Computed values

Formula; Space group; System; Method; Result
CrVF6; R-3; -; PBEsol; volume 12 Å³/atom
TaNb2MoS8; Pmm2; +1% axial strain in the [100] direction; LDA; calculated band gap 0.0 eV
rocksaline MgMoN2; -; under biaxial strain of +3% in the (0001) plane, other dimensions fixed; GW (G0W0@PBEsol); calculated band gap 0.8 eV
cubic K2SnCl6; Fm-3m; -; PBEsol; mean electron mass 0.44 m_e